Computed values

| Crystal | Symmetry | System | Method | Remark | Result |
|---|---|---|---|---|---|
| Ca2PdCuP2 | P-6m2 | +2% biaxial strain in the (0001) plane | SCAN | - | density of states within about 0.2 eV of the Fermi energy 0.270 states/eV per atom; elastic strain energy 10.79 meV/atom; average of the two in-plane principal stresses (tension taken as positive) 4.665 GPa |
| ordered Ti2PtSi1.5Ge0.5 | Amm2 | - | LAK | - | density of states within about 0.2 eV of the Fermi energy 0.556 states/eV per atom |
| Ti2Ag | I4/mmm | -1.5% uniaxial strain along [001] | mBEEF | - | density of states within about 0.2 eV of the Fermi energy 0.472 states/eV per atom; avg. Fermi velocity vF 4.153 10⁵ m/s |
| Ga5N2As2Sb | Cm | - | PET-MAD-S 1.6 (machine-learned potential) | - | θD from elastic constants 359.0 K |
| CuGa2Te4 | Fmm2 | - | r2SCAN | - | theoretical E_gap 0.0 eV |
| MgCoAgIn | P-42m | on the lattice of MgIrAgIn | SCAN+rVV10 | - | total magnetic moment per atom 0.4 μB/atom |
| MgCuO2 | I4mm | on the lattice of MgSnO2 | PBEsol+DMFT | - | maximum PM-phase persistent d-shell moment 0.807 μB; maximum instantaneous local moment of a d shell 0.922 μB |
| ordered In0.5Ga0.5As0.5Sb0.5 | P4/mmm | - | PBEsol | - | E_f 0.0 eV/atom |
| CoAgAl5 | R3m | - | r2SCAN | - | calculated density 4.773 g/cm³; average nearest-neighbor distance ⟨dNN⟩ 2.643 Å; lattice parameter a 2.843 Å; unit-cell parameter c 44.99 Å; mean distance d_avg of the 12 nearest atoms from the Ag site 2.817 Å |
| ScMn2Zn4 | I4/mmm | - | r²SCAN+rVV10 | not the ground state | average volume per atom 15 A^3/atom |
| MgPt5Sn | P4/mmm | - | HISS | - | density of states within about 0.2 eV of the Fermi energy 0.449 states/eV per atom |
| SiP2O6F2 | P-3 | - | PBE0 | - | theoretical direct band gap 9.501 eV |